Simulation summary

bis(dimethylamino)dimethylsilane at 280 °C | PySCF (B3LYP, small basis) | oxide-surface reaction energy -0.76 eV | base-10 logarithm of the selectivity for oxide 9.25 | log₁₀ of the coated fraction of the slower-reacting surface -8.77
N-methyl(trimethylgermyl)amine at a process temperature of 200 °C | Our DFT code (PBE-D3) | oxide-surface reaction energy -0.57 eV | base-10 logarithm of the selectivity for oxide 8.33 | log₁₀ of the exposure needed for conformal coating of the hole (Pa·s) 3.82 | log₁₀ of the coated fraction of the slower-reacting surface -7.85